Ce1 Np1 O6 Tl2 [No. 225]
functional: r2SCAN+U
principal component of the electric field gradient at the thallium site: 0.00 ×10²¹ V/m²
principal component of the electric field gradient at the oxygen site: 2.54 ×10²¹ V/m²
O quadrupolar asymmetry parameter ηQ: 0.00
magnitude of the O quadrupole coupling constant: 1.57 MHz
highest zero-field quadrupole resonance frequency of the O nuclei: 0.471 MHz